Simulation summary

ScNbSi (P4/nmm) by DFT-HSE06 -> calculated band gap 0.00 eV
Lu2Ni2In (No. 127), (100) facet, 3.6 Å thin film by HISS+SOC -> calculated band gap 0.00 eV
Ta2Ni3Ge (No. 194), (10-10) facet, 8.4 Å thin film by DFT-PBEsol -> calculated band gap 0.00 eV
ordered Zn0.75Cd0.25GeN2 (No. 1) by evGW0@PBEsol -> calculated band gap 2.90 eV
NaN3 (No. 166), (11-20) facet, 10.9 Å thin film by HSE03 -> calculated band gap 4.96 eV
BaZn2InSn, (100) thin film, thickness: approx. 9 Å, indexing: ordered cell, substitution: Ag for outermost In by DFT-HSE06 -> calculated band gap 0.00 eV
YPt2Cu (No. 139), (100) facet, 6.1 Å thin film by DFT-HSE06 -> calculated band gap 0.00 eV
Cd3ZnSe3Te (Cm) by DFT-HSE06 -> calculated band gap 1.32 eV